Simulation summary

[r2SCAN] gamma-TiH [P42/mmc]: average volume per atom = 9.9 Å³ per atom
[r2SCAN] Co1 Mn6 Os1(010) surface [Cmmm, no. 65]: γ_surf = 2.20 J/m2